Simulation summary

harmonic transition-state theory on RPBE//rev-vdW-DF2 predicts that (CH₃)₃CNH₂* → CH₃C(CH₂)(CH₃)NH₂* + H* on Ir(111) precovered with 6.8 Cl/nm² (1.03 nm² cell) (remark: any barrier to entering the layer is left out; may be too fast, as any rise to the separated fragments isn't counted) has a log₁₀ of the reaction probability per gas-surface collision at 300 °C, without blocking by the layer of -15.7.

harmonic transition-state theory on optB88-vdW//rev-vdW-DF2 gives RuCl₂(CO)₃* → RuCl(CO)₃* + Cl* on Ru(0001) precovered with 23.6 B/nm² (1.02 nm² cell) (remark: the same calculation in rev-vdW-DF2 missed its lab check on clean surfaces' barriers; the layer has a lower arrangement that the search missed; the saddle has no imaginary mode on a rigid slab; the search may have missed a lower arrangement of the layer; may be too fast, as any rise to the separated fragments isn't counted; further bonds break past the saddle) a log10 of the reactive sticking probability at 300 °C of 0.0.

harmonic transition-state theory on optB88-vdW//rev-vdW-DF2 gives the formation of Mo(C₆H₆)* and C₆H₆* from Mo(C₆H₆)₂* on molybdenum (321) precovered with NH at an areal density of 10.8 × 10¹⁴ cm⁻² (1.67 nm² cell) (remark: the same calculation in rev-vdW-DF2 missed its lab check on clean surfaces' barriers; a lower path may have been missed; may be too fast, as any rise to the separated fragments isn't counted) a log₁₀ of the reaction probability per gas-surface collision at 300 °C, without blocking by the layer of -7.2.

harmonic transition-state theory on optB88-vdW//rev-vdW-DF2 gives the reaction CH3OH* → CH3O* + H* on Rh(111) precovered with 3.0 PF3 per nm² (1.01 nm² cell) (remark: the same calculation in rev-vdW-DF2 missed its lab check on clean surfaces' barriers; any barrier to entering the layer is left out) a log₁₀ of the reaction probability per gas-surface collision at 300 °C, without blocking by the layer of -2.7.

harmonic transition-state theory on r2SCAN+rVV10//rev-vdW-DF2 gives the reaction SiH₃Cl* → SiH₃* + Cl* on Si-terminated NbSi₂(10-12) precovered with 9.1 Cl per nm² (1.53 nm² cell) (remark: the same calculation in rev-vdW-DF2 missed its lab check on clean surfaces' barriers; the layer has a lower arrangement that the search missed; the barrier may be too high, as the path starts above the reactants' lowest state; the surface itself rearranges; counts from the reactant's rearranged layer; the top may be too high, as its layer is in a higher form than the reactant's; the search may have missed a lower arrangement of the layer; may include a further rebuilding of the surface) a log₁₀ of the reaction probability per gas-surface collision at 300 °C, without blocking by the layer of -27.4.

harmonic transition-state theory on optB88-vdW//rev-vdW-DF2 predicts that the fragmentation of surface-bound Al(iPr-amd)(CH₃)₂ into Al(CH₃)₂ and iPr-amd adsorbates on the (110) face of NiAl (Al/Ni-terminated) (iPr-amd: N,N'-diisopropylacetamidinate) (remark: the same calculation in rev-vdW-DF2 missed its lab check on barriers) has a log10 of the reactive sticking probability at 300 °C of -0.6.